Simulation summary

When CsCuFe2Se4 in Ccc2 is calculated with HSE06 hybrid DFT, the calculated band gap Eg is 1.97 eV.

When Li2MoTe3 in Cmc21 is calculated with r2SCAN meta-GGA, the density is 5.21 g/cm3, the decomposition energy (negative if stable) is 56 meV atom⁻¹, the cohesive energy is 3.29 eV per atom and the electronic density of states at the Fermi level N(EF) is 0.22 per eV per atom.

We ran r²SCAN+U+rVV10 on Bi2HfNiO6 in Pc and found that its formation energy from the elements is -2.06 eV per atom.

When N3Nb2V in P-6m2 is calculated with r2SCAN meta-GGA, the mean atomic volume is 10.2 Å^3/atom.

We ran r²SCAN+rVV10 on H6SrTi2 in R-3m and found that its formation energy from the elements is -0.54 eV per atom.

We ran the relaxation of a second structure type (r²SCAN) on NaCl-type magnesium selenide and found that its calculated Kohn–Sham gap change on transformation to the zincblende phase is 0.86 eV and its volumetric change ΔV/V on adopting the sphalerite (B3) structure is 28.3 %.

When FeH30Rh4Y5 in R-3m is calculated with DFT (PBEsol), the formation energy from the elements is -0.43 eV per atom.

We ran HSE06 hybrid DFT on triphosphorus pentanitride in Pna21 and found that its calculated band gap Eg is 4.89 eV. Measurements on P3N5 (amorphous) find an optical gap of 5.1 eV (film, approximate value).

When ordered Ge0.75Si0.25 in R-3m is calculated with r2SCAN meta-GGA, the net magnetization is 0.00 μB per atom.

When NiPt2Sc in P4/mmm is calculated with r2SCAN meta-GGA, the G is 98 GPa and the modulus of elasticity in tension is 252 GPa.

When the (11-20) surface of Ca3Pm3TlGeN2 in R-3m is calculated with r²SCAN+rVV10, the surface energy σ is 1.18 J m⁻².

When Ta12Mn12C5 in Imm2 is calculated with r2SCAN meta-GGA (remark: the magnetic order is undecided), the largest atom-resolved magnetic moment is 3.38 Bohr magnetons, the μ_0M_s is 0.32 T, the absolute value of the spin polarization at EF is 27 % and the energetic preference for ferromagnetism over the lowest-lying alternative ordering is -75 meV per magnetic atom.